Calculated properties

* PbCs2O3 (Cmc2_1, #36), at 2 GPa: PET-MAD-S 1.6 (machine-learned potential) (remark: doubtful) volume 21.7 Å3/atom
* PbSn2La (P4/mmm, #123): PET-OMat-S (machine-learned potential) volume 28.9 Å3/atom